| Formula | Symmetry | Case | Theory | Remark | Defect formation energy [eV] |
|---|---|---|---|---|---|
| Ga₃Al₅PAs₇ | Pm | neutral Ga self-interstitial, 32-atom cell, chemical potentials of the pure elements | GGA-PBEsol | - | 2.61 |
| Cd₄SSe₃ | Amm2 | neutral Cd vacancy defect (next to 4 Se), 32-atom cell, chemical potentials of the pure elements | r²SCAN | - | 3.82 |
| TaPtTe₅ | P2₁/m | neutral Te vacancy defect (2-fold site), 28-atom cell, chemical potentials of the pure elements | MACE-MPA-0 (machine-learned potential) | doubtful: it includes the strain energy of another functional's geometry | 1.05 |
| Sn6GeSi5 | Pm | neutral Si-on-Sn antisite (site 5 of 6), 24-atom cell, from the pure elements | r²SCAN | - | 0.04 |
| InGa₅N₅Sb | P3m1 | neutral F in an interstitial position, 36-atom cell, chemical potentials of the pure elements | GGA-PBEsol | - | -3.64 |
| Mg3La4Zn | P4/mmm | neutral La vacancy (14-fold site), 32-atom cell, from the pure elements | HSE | doubtful: it includes the strain energy of another functional's geometry | 1.92 |
| AlBAs₂ | P1 | neutral As vacancy defect (site 1 of 6), 24-atom cell, chemical potentials of the pure elements | r2SCAN+D4 | - | 3.04 |
| La₂Ru₅Si₄ | Fmmm | neutral Si self-interstitial, 33-atom cell, chemical potentials of the pure elements | PET-OMat-S (machine-learned potential) | - | 1.51 |
| Hf₂Sn₂S₃Se₅ | P3m1 | neutral Hf vacancy defect (next to 6 Se), 36-atom cell, chemical potentials of the pure elements | r2SCAN+D3(BJ) | - | 8.22 |
| VWIr2 | P4/mmm | neutral H interstitial, 32-atom cell, from the pure elements | r2SCAN+SOC | - | 0.18 |
| Cs2SrCdCl6 | Fm-3m | neutral Cl vacancy, 30-atom cell, from the pure elements | r2SCAN+D4 | - | 4.15 |
| Ga3AlSe2S2 | P3m1 | neutral Ga-on-Al antisite, 32-atom cell, from the pure elements | r2SCAN+D4 | doubtful: it includes the strain energy of another functional's geometry | 0.47 |
| Au14CuIn | Amm2 | neutral Au vacancy (site 1 of 7), 32-atom cell, from the pure elements | GGA-PBEsol | - | 0.58 |
| La5GeSe4 | I4/m | neutral La vacancy (next to 2 Ge and 4 Se), 30-atom cell, from the pure elements | PET-MAD-S 1.6 (machine-learned potential) | - | 3.02 |
| HC2N3 | Cmc21 | neutral Li interstitial, 72-atom cell, from the pure elements | GGA-PBEsol | - | 2.91 |
| La₂Rh₄Ga₃Al | P4̄m2 | neutral Rh vacancy defect (site 3 of 3), 30-atom cell, chemical potentials of the pure elements | AM05 | doubtful: it includes the strain energy of another functional's geometry | 1.82 |
| Pd₄GaAl₃ | R3 | neutral Ga-on-Pd antisite defect (13-fold site), 32-atom cell, chemical potentials of the pure elements | r2SCAN-L | doubtful: it includes the strain energy of another functional's geometry | 1.56 |
| Mo₂S₃Te | P2/m | neutral S vacancy defect (site 3 of 3), 24-atom cell, chemical potentials of the pure elements | r2SCAN+D3(BJ) | - | 3.34 |
| MgSc₃Pd₁₂ | P4/mmm | neutral Pd vacancy defect (site 2 of 5), 32-atom cell, chemical potentials of the pure elements | r²SCAN | - | 1.52 |
| Y3PtPd2Sn3 | P31m | neutral Pd-on-Y antisite, 27-atom cell, from the pure elements | r²SCAN | - | 2.84 |
| ZrTiTa₂Si₈ | Amm2 | neutral H in an interstitial position, 36-atom cell, chemical potentials of the pure elements | SevenNet-l3i5 (machine-learned potential) | - | 0.48 |
| SrCu₂SnSb₂ | P3̄m1 | neutral Sn-on-Sr antisite defect, 24-atom cell, chemical potentials of the pure elements | HSE | doubtful: it includes the strain energy of another functional's geometry | 2.90 |
| WPt | Amm2 | neutral W vacancy defect (next to 8 Pt and 4 W), 36-atom simulation cell, Pt-rich chemical potentials | BEEF-vdW | doubtful: it includes the strain energy of another functional's geometry | 2.31 |
| Sc6ZnGeN8 | P-42m | neutral Zn-on-Sc antisite (site 3 of 3), 32-atom cell, from the pure elements | SevenNet-0 (machine-learned potential) | - | 4.27 |